First-principles data

orthorhombic Si8C7Ge [Pmm2, #25], substitutional nitrogen impurity at the carbon site (N_C) (site 2 of 5), 1 in 14 by HSE → substitution energy 0.14 eV
orthorhombic Ta2Ti3WRu6 [Immm, #71] by optB86b-vdW → density of states N(E) averaged over approximately E_F ± 0.4 eV 0.722 states/eV per atom
MgCd4Hg3S8 [P3m1], Sb substituting for Hg (site 3 of 3), 1 in 9 by r²SCAN → substitution energy 1.58 eV
(11-20)-oriented rhombohedral MgCo4Ga3 surface [R-3m, #166], 6.1 Å film by GGA-PBEsol → surface energy per unit area 1.94 J m-2
(100)-oriented tetragonal PuOs2Si2 surface [I4/mmm, #139], 4.1 Å film by GGA-PBEsol (remark: doubtful: the result may have an error that comes from the set-up or the analysis) → highest spin moment of any atom 4.583 Bohr magnetons
hexagonal Mn5Rh [P-62m, #189] by HISS → density of states N(E) averaged over approximately E_F ± 0.2 eV 0.616 states/eV per atom
Rb4CuSi2O7 [P-1], neutral O vacancy (site 4 of 4), 28-atom cell by PBEsol+DMFT → largest paramagnetic-state d-shell local moment at long times 0.858 Bohr magnetons, largest equal-time local magnetic moment of any d shell 0.948 Bohr magnetons
orthorhombic LaSeCl [Pnma, #62] by HISS → calculated E_g 2.44 eV
Ba2Al3GaO8 [P3] by SOGGA11 (remark: doubtful: the cell and its end members may not have kept one structure) → mixing energy relative to BaAl2O4 and BaGa2O4 in the P6322 structure 2.334 meV per atom
hexagonal TiPo [P63/mmc, #194], substitutional zirconium impurity at the titanium site (Zr_Ti), 1 in 18 by r²SCAN (remark: doubtful: it relaxed to a cell whose proportions differ from the given one's by over 8%) → substitution energy -1.24 eV
ordered inverse spinel dizinc titanate, substitutional copper impurity at the zinc site (Cu_Zn) (6-fold site), 1 in 8 by BEEF-vdW → net spin magnetization integrated over the cell 0.999 Bohr magnetons, highest spin moment of any atom 0.587 Bohr magnetons
Co3PtCu5 [Fmm2] by r²SCAN → formation energy 0.05 eV/atom